Calculated properties

phosphorus(V) nitride (P3N5) (space group Imm2); GGA-PBE; ΔE_f: -0.05 eV/atom [observed: P3N5 (phase not stated): formation enthalpy -70.4 kcal/mol (from red P)]
He2NiO2 (space group R-3m); r2SCAN+rVV10; ΔE_f: -0.53 eV/atom